DFT results

Q: What does evGW0@r²SCAN give for Na<sub>2</sub>ZnSnSe<sub>4</sub> (space group I-42m) (at a pressure of 2 GPa)?
A: The calculated smallest direct gap is 3.294 eV.

Task: estimate the HSE result for Ni<sub>3</sub>AuC (space group Pm-3m).
Answer: density of states within about 0.2 eV of the Fermi level 0.226 states/eV per atom, spin polarisation near the Fermi level 30.71 % and largest spin moment on one atom 0.325 μB

Q: What does HSE give for Ag<sub>2</sub>AuAl (space group P4/mmm)?
A: The density of states within about 0.2 eV of the Fermi level is 0.261 states/eV per atom and the mean Fermi velocity is 11.32 10⁵ m/s.

In experiments on unstrained SiC (3C, F-43m), the smallest direct gap is 6.0 eV (298 K).
Q: What does PBE0 give for 3C-SiC (space group F-43m) (-1% (111) biaxial strain)?
A: The calculated smallest direct gap is 6.495 eV.